DFT results

hexagonal BiTeF (space group P63mc) was studied in r2SCAN+D3(BJ), where its density equals 7.328 g/cm³, its mean distance to the nearest neighbour equals 2.693 Å, its lattice constant a equals 4.160 Å, its lattice constant c equals 10.75 Å and its mean distance from the Te site to its 3 nearest neighbours equals 2.995 Å.

monoclinic ScAg2GaS4 (space group C2) (ordered variant in C2) was studied in r²SCAN, where its density equals 4.176 g/cm³, its mean distance to the nearest neighbour equals 2.391 Å, its lattice constant a equals 8.140 Å, its lattice constant b equals 10.92 Å, its lattice constant c equals 12.96 Å and its β of the conventional cell equals 108.3 °.